First-principles data

Formula & Space group & Theory & Result & expt. \\
\hline
rhombohedral Cl3 In1 Sn1 & R3c & DFT-HSE06 & computed smallest direct gap 3.77 eV; bandgap calculated with spin–orbit coupling (SOC) 3.65 eV; computed minimum vertical band gap in the presence of SOC 3.72 eV & - \\
triclinic C$_{26}$H$_{22}$CuN$_{4}$O$_{10}$ & P$\bar{1}$ & DFT-HSE06 & computed smallest direct gap 3.27 eV & - \\
orthorhombic Al1 Cs3 Sb2 & Ibam & r2SCAN+rVV10 & computed smallest direct gap 0.90 eV; bandgap calculated with spin–orbit coupling (SOC) 0.90 eV & - \\
monoclinic Am1 F5 Ra1 & C2/c & DFT-HSE06 & computed smallest direct gap 3.84 eV & - \\
orthorhombic KB$_{5}$O$_{6}$(OH)$_{4}$·2H$_{2}$O & Aea2 & DFT-HSE06 & computed smallest direct gap 7.57 eV; bandgap calculated with spin–orbit coupling (SOC) 7.57 eV & - \\
orthorhombic zinc manganese oxide & Fddd & DFT-HSE06 & computed smallest direct gap 3.02 eV & ZnMn2O4 (spinel, I41/amd): band gap 1.7 eV (p-type) \\
monoclinic Ce2 Na1 Rb3 Se6 & C2/m & r2SCAN+rVV10 & computed smallest direct gap 1.28 eV & - \\
LaAgO3 & R-3c & DFT-HSE06 & computed smallest direct gap 1.10 eV & - \\
Rb2AgH3 & Fmmm & DFT-HSE06 & computed smallest direct gap 2.71 eV; bandgap calculated with spin–orbit coupling (SOC) 2.29 eV & - \\
orthorhombic Cs1 O5 Os1 Sr2 & Immm & DFT-r2SCAN & computed smallest direct gap 1.38 eV; bandgap calculated with spin–orbit coupling (SOC) 1.10 eV & - \\
Tl3Cu2PaS6 & C2/m & DFT-HSE06 & computed smallest direct gap 0.58 eV; bandgap calculated with spin–orbit coupling (SOC) 0.46 eV; computed minimum vertical band gap in the presence of SOC 0.59 eV & - \\
monoclinic O7 Si2 Tc1 Yb1 & C2 & DFT-r2SCAN & computed smallest direct gap 0.30 eV; bandgap calculated with spin–orbit coupling (SOC) 0.19 eV & - \\